| compound | symmetry | case | theory | remark | result | observed |
|---|---|---|---|---|---|---|
| BiSb<sub>3</sub>SeTe<sub>5</sub> | Cm, #8 | Se<sub>Te</sub><sup>×</sup> (site 4 of 5), pure-element reservoirs, 30-atom supercell | r²SCAN+D3(BJ) | - | formation enthalpy -0.12 eV | - |
| Li2CdSiGe2 | R3m, #160 | - | TPSS | - | DOS within ~0.4 eV of E<sub>F</sub> 0.223 states/eV per atom | - |
| Bi2Te3 | - | Zn substituting for Bi in a sheet, 7.14% Zn | DFT-PBEsol | - | theoretical widest gap in the density of states around E<sub>F</sub> 0.989 eV; theoretical HOMO-LUMO energy gap ΔE<sub>HL</sub> 0.000 eV | - |
| WGeSi | Cmcm, #63 | (010) facet, 12.1 Å slab | DFT-PBE | - | DOS within ~0.2 eV of E<sub>F</sub> 0.528 states/eV per atom | - |
| ferroelectric LiNbO<sub>3</sub> | - | (11-20) facet, 10.1 Å slab | DFT (LDA) | - | ionization energy 7.29 eV | - |
| rock-salt AgBr | Fm-3m | (001) surface, 8.8 Å film | DFT-PBE | - | ionization energy 5.49 eV | AgBr (Fm-3m): ionisation energy 6 eV (photoemission threshold) |
| In2GaP3 | I-4m2 | (100) surface, 8.1 Å film | DFT-PBE | - | theoretical E<sub>g</sub>^dir 1.479 eV | - |
| Cu3In2AlO6 | C2/m | (100) surface, 7.1 Å film | DFT (LDA) | doubtful: it includes the strain energy of another functional's geometry | surface formation energy 1.92 J m-2 | - |
| SnSiO<sub>4</sub> | P2<sub>1</sub>, #4 | (100) facet, 13.9 Å slab | DFT-PBE | - | CBM depth below vacuum 5.59 eV | - |
| Hf2TaC3 | P-3m1 | neutral Hf vacancy, 24-atom cell | DFT-PBEsol | - | DOS within ~0.4 eV of E<sub>F</sub> 0.282 states/eV per atom | - |
| Hf<sub>5</sub>CN<sub>4</sub> | I4/m, #87 | - | LAK | doubtful: it includes the strain energy of another functional's geometry | E<sub>form</sub> -1.71 eV atom⁻¹ | - |
| In4Ga3P6As | Cm | - | DFT (LDA) | - | theoretical widest gap in the density of states around E<sub>F</sub> 0.490 eV; theoretical HOMO-LUMO energy gap ΔE<sub>HL</sub> 0.490 eV | - |
| WRuO<sub>4</sub> | Cmmm, #65 | (010) facet, 10.2 Å slab | DFT-PBEsol | - | surface formation energy 1.21 J m-2 | - |
| Cd<sub>2</sub>Hg<sub>2</sub>ZnS<sub>5</sub> | Imm2, #44 | (100) facet, 6.1 Å slab | DFT-PBEsol | - | theoretical electronic band gap 1.22 eV | - |
| Hg<sub>2</sub>Zn<sub>3</sub>TeS<sub>2</sub>Se<sub>2</sub> | Pm, #6 | - | DFT-r2SCAN | doubtful: it includes the strain energy of another functional's geometry | ΔH<sub>mix</sub> relative to Hg<sub>2</sub>Zn<sub>3</sub>S<sub>3</sub>Se<sub>2</sub> (R3m) and Hg<sub>2</sub>Zn<sub>3</sub>Te<sub>3</sub>Se<sub>2</sub> (R3m) 14.50 meV/atom | - |
| HfZrSi<sub>2</sub>O<sub>8</sub> | I-4m2, #119 | - | DFT-PBE | - | hole effective mass (harmonic mean over directions) 2.421 mₑ | - |
| CsKAgSbCl<sub>6</sub> | F-43m, #216 | - | PBEsol+D3 | - | hole effective mass (harmonic mean over directions) 0.333 mₑ; G<sub>H</sub> 14.83 GPa; Hill-averaged Young's modulus 39.83 GPa; maximum zone-centre vibrational frequency of the computational cell 303.8 cm^-1; ν<sub>H</sub> 0.343; isotropic aggregate V<sub>P</sub> 4.145 km s⁻¹ | - |
| HfZrWN<sub>3</sub> | Imm2, #44 | (010) facet, 6.7 Å slab | DFT (LDA) | doubtful: it includes the strain energy of another functional's geometry | surface formation energy 2.06 J m-2 | - |
| Cd2Ta2O7 | Fd-3m | neutral Cd vacancy, 44-atom cell | DFT-PBE | - | total spin moment m<sub>s</sub> of the cell 1.998 μ_B; largest on-site spin moment 0.532 μ_B | - |
| TaGe2Sb | R3m | (11-20) surface, 3.7 Å film | DFT-PBE | doubtful: it includes the strain energy of another functional's geometry | surface formation energy 0.68 J m-2 | - |
| TiTaSi4 | F222 | (110) surface, 8.3 Å film | DFT-PBE | - | electron work function 4.21 eV | - |
| Sc3AlN | Pm-3m | Zn substituting for Al, 1 in 7 | DFT-PBEsol | - | DOS within ~0.4 eV of E<sub>F</sub> 0.417 states/eV per atom | - |
| InAl<sub>3</sub>O<sub>6</sub> | R3, #146 | V<sub>O</sub><sup>×</sup> (4-fold site), simulation box of 40 atoms | PBE0@PBE | - | theoretical widest gap in the density of states around E<sub>F</sub> 4.266 eV; theoretical HOMO-LUMO energy gap ΔE<sub>HL</sub> 4.266 eV | - |
| half-Heusler ScPdSb | - | (110) facet, 8.9 Å slab | DFT-PBEsol | - | CBM depth below vacuum 3.79 eV | - |